Computed values

Crystal	Space group	Case	Theory	Remark	Heat of formation [eV atom⁻¹]	observed
Ba2STe	Pmmn	-	PET-OMAD-S (machine-learned potential)	-	-1.9	-
Bi2Ni2Sr3BaO12	No. 115	-	vdW-DF2	doubtful: it includes the strain energy of another functional's geometry	-1.9	-
Sn2Sc6Si	No. 189	-	DFT (PBEsol)	-	-0.6	-
SrTeO4	No. 13	-	DFT (PBEsol)	-	-1.8	-
Cu8GdYb3	No. 115	-	MACE-MPA-0 (machine-learned potential)	-	-0.2	-
Al2Ti6PN	No. 12	-	r2SCAN meta-GGA	-	-0.9	-
SnSi6C7	R3	-	HSE06 hybrid DFT	doubtful: it includes the strain energy of another functional's geometry	-0.1	-
In3PSb2	Cm	-	DFT (PBEsol)	-	-0.1	-
Mo2S3	No. 11	-	SOGGA11	-	-0.7	formation enthalpy = -407.1 kJ/mol (298.15 K, from regression of equilibrium data, high-temperature equilibrium data)
TlSe-type InKS2	-	-	PET-OMAD-S (machine-learned potential)	-	-0.9	-
Sn2SSe3	No. 166	2D form, 1 layer	r2SCAN+D3(BJ)	-	-0.4	-
AgRbCl3	No. 15	-	r2SCAN meta-GGA	-	-1.2	-
Sr3Ca3SnSi2	P-62c	-	r2SCAN meta-GGA	-	-0.6	-
InAl3Sc8Se4	No. 166	-	DFT (PBEsol)	-	-1.0	-
BiOsSe	No. 14	-	r2SCAN meta-GGA	-	0.0	-
Ti4IrRh	P4/mmm	-	HSE06 hybrid DFT	doubtful: it includes the strain energy of another functional's geometry	-0.8	-
CaSrBa2SeS3	No. 6	-	r2SCAN-L	doubtful: it includes the strain energy of another functional's geometry	-2.3	-
CuZrHf4	No. 123	-	r2SCAN meta-GGA	-	0.0	-
Sc2SiSe	No. 166	-	MS-B86bl	doubtful: it includes the strain energy of another functional's geometry	-1.2	-
Al5Cu3Ag2	No. 8	-	DFT (PBEsol)	-	-0.1	-
InIr2Nb2	No. 127	-	DFT (PBEsol)	-	-0.4	-
Sr2Ba2Se3Te	No. 47	-	r2SCAN meta-GGA	-	-2.3	-
Ti5C4O	No. 71	-	r2SCAN meta-GGA	-	-1.5	-
Al6RuFe	No. 31	-	HSE06 hybrid DFT	-	-0.4	-